Simulation summary

YMnAlS4 in Imma, neutral Y-on-Mn antisite, 28-atom cell by PBEsol (remark: not the ground state) → mean density of states in a window of roughly ±0.4 eV centred on EF 0.129 states/eV per atom, spin polarisation of the electronic states near the Fermi level -38.59 %, total spin moment per cell 14.18 Bohr magnetons, largest atomic spin magnetic moment 4.228 Bohr magnetons
NbW7 in P4/mmm, No. 123, Ti_W defect (site 4 of 4), site fraction 1/28 by HSE12s → mean density of states in a window of roughly ±0.4 eV centred on EF 0.324 states/eV per atom
Ir in I4/mmm, As substituting for Ir, 1 in 36 by LDA → mean density of states in a window of roughly ±0.4 eV centred on EF 0.974 states/eV per atom
TaW3Se6Te2 in Pmm2, Bi substituting for Se (site 1 of 3), 2.78% Bi by optB88-vdW → mean density of states in a window of roughly ±0.4 eV centred on EF 0.335 states/eV per atom
NbNi5 in F-43m, No. 216, vanadium dopant on a niobium site, site fraction 1/4 by HISS → mean density of states in a window of roughly ±0.4 eV centred on EF 0.442 states/eV per atom
Nb2AlC MAX phase in P63/mmc, Be substituting for Al, 1 in 8 by PBEsol → mean density of states in a window of roughly ±0.4 eV centred on EF 0.368 states/eV per atom
Sr3Ag2 in R-3, No. 148, Ba_Sr defect (14-fold site), 11.1% Ba doping by r²SCAN+D3(BJ) → mean density of states in a window of roughly ±0.4 eV centred on EF 0.757 states/eV per atom
Pd3Ni4Ge4 in Imm2, No. 44, Al_Ge defect (9-fold site), site fraction 1/12 by HSE06 → mean density of states in a window of roughly ±0.4 eV centred on EF 0.267 states/eV per atom
Cs2TaI6 in Fm-3m, No. 225, S_I defect, site fraction 1/24 by OFR2 → mean density of states in a window of roughly ±0.4 eV centred on EF 0.672 states/eV per atom
Ca2AgCu4Ga3 in C222, No. 21 by LDA → mean density of states in a window of roughly ±0.4 eV centred on EF 0.440 states/eV per atom
SnSb3 in Pmm2, No. 25, Si_Sb defect (next to 2 Sb and 4 Sn), site fraction 1/24 by SCAN+rVV10 (remark: doubtful: the cells may differ in a second way, such as a distortion that only some of them made, so their differences needn't come from the stated change) → mean density of states in a window of roughly ±0.4 eV centred on EF 0.442 states/eV per atom
TiNb3Co7Cu in R3m, No. 160, Ag_Cu defect, site fraction 1/4 by r²SCAN+rVV10 → mean density of states in a window of roughly ±0.4 eV centred on EF 1.272 states/eV per atom
FeCoPt6Cu8 in P-1, No. 2 by PBEsol → mean density of states in a window of roughly ±0.4 eV centred on EF 0.638 states/eV per atom, spin polarisation of the electronic states near the Fermi level -37.39 %, largest atomic spin magnetic moment 2.930 Bohr magnetons, mixing energy relative to CoPt3Cu4 and FePt3Cu4 in the C2/m structure -3.817 meV/atom
Ca3PdIn3Ge2 in P31m, No. 157 by HSE06 → mean density of states in a window of roughly ±0.4 eV centred on EF 0.256 states/eV per atom
WRh7 in Fm-3m, No. 225, B_i^{0} defect, 32-atom supercell by HSE03 → mean density of states in a window of roughly ±0.4 eV centred on EF 0.786 states/eV per atom
Mg2Y in I41/amd, No. 141, Lu_Y defect, site fraction 1/8 by r²SCAN+SOC → mean density of states in a window of roughly ±0.4 eV centred on EF 0.828 states/eV per atom
CaTi2Ir2 in I4/mmm, neutral Ca-on-Ti antisite, 25-atom cell by r²SCAN+SOC → mean density of states in a window of roughly ±0.4 eV centred on EF 0.628 states/eV per atom
Pt2In3 in P-3m1, No. 164, Hg_In defect (11-fold site), site fraction 1/18 by r²SCAN+SOC → mean density of states in a window of roughly ±0.4 eV centred on EF 0.232 states/eV per atom
Zn2Se3O in Pn-3m, No. 224 by mBEEF → mean density of states in a window of roughly ±0.4 eV centred on EF 0.656 states/eV per atom
La2RuAgC in P4/mmm, No. 123, Mg_Ag defect, site fraction 1/6 by r²SCAN+SOC → mean density of states in a window of roughly ±0.4 eV centred on EF 0.496 states/eV per atom
Fe5Al3B2 in P4/mbm, No. 127 by r²SCAN → mean density of states in a window of roughly ±0.4 eV centred on EF 0.616 states/eV per atom, spin polarisation of the electronic states near the Fermi level -24.63 %, largest atomic spin magnetic moment 1.761 Bohr magnetons
YPd4Zn8 in C2/m, No. 12 by HSE06 → mean density of states in a window of roughly ±0.4 eV centred on EF 0.368 states/eV per atom
NbCo3Al2 in P4/mmm, No. 123, Ge_Al defect, site fraction 1/8 by HSE06 → mean density of states in a window of roughly ±0.4 eV centred on EF 0.294 states/eV per atom
Zr3Pd4Ge2Si2 in C2/m, No. 12 by r²SCAN+SOC → mean density of states in a window of roughly ±0.4 eV centred on EF 0.335 states/eV per atom
SnSeTe in Pnma, No. 62 by r²SCAN → mean density of states in a window of roughly ±0.4 eV centred on EF 0.184 states/eV per atom
BaCo2Ga3 in Cmcm, No. 63, Ga_Co^{0} defect, 24-atom supercell by MS-PBEl → mean density of states in a window of roughly ±0.4 eV centred on EF 0.627 states/eV per atom
CoPdO3 in R-3, No. 148 by r²SCAN → mean density of states in a window of roughly ±0.4 eV centred on EF 0.666 states/eV per atom
MgZr2Sn in I4/mmm, No. 139, Mg_Sn^{0} defect, 36-atom supercell by PBEsol → mean density of states in a window of roughly ±0.4 eV centred on EF 0.753 states/eV per atom
LaAgAl4Ge2 in R-3m, No. 166, Ge_Al^{0} defect (4-fold site), 32-atom supercell by rev-vdW-DF2 → mean density of states in a window of roughly ±0.4 eV centred on EF 0.307 states/eV per atom
Sr2AgGa in Amm2, No. 38, Ba_Sr defect (next to 4 Ag and 3 Ga), site fraction 1/12 by r²SCAN+D4 → mean density of states in a window of roughly ±0.4 eV centred on EF 0.754 states/eV per atom
B1 HfN, Li_Hf defect, 12.5% Li doping by WC → mean density of states in a window of roughly ±0.4 eV centred on EF 0.214 states/eV per atom
MgPt2Ga in P4/mmm, No. 123, Mg_Pt^{0} defect, 32-atom supercell by HSE06 → mean density of states in a window of roughly ±0.4 eV centred on EF 0.233 states/eV per atom